DFT results

| crystal | symmetry | system | method | remark | result |
|---|---|---|---|---|---|
| monoclinic HfO2 | P21/c | Ca on Hf's site next to Y on Hf's site | HSE06 hybrid DFT | the host may rearrange around Ca_Hf–Y_Hf(0) | μ_spin(q = 0) 1 μB |
| gallium nitride (GaN) | - | (Be_i + P_N) complex | HSE06 hybrid DFT | - | μ_spin(q = +2) 0 μB |
| 4H-silicon carbide | P6_3mc, No. 186 | (P_C + B_C) complex | HSE06 hybrid DFT | - | μ_spin(q = +1) 1 μB; μ_spin(q = 0) 0 μB |
| alpha-alumina | - | point defect V_Al | HSE06 hybrid DFT | the host may rearrange around v_Al(+1); v_Al can rearrange into a lower defect | μ_spin(q = +1) 2 μB |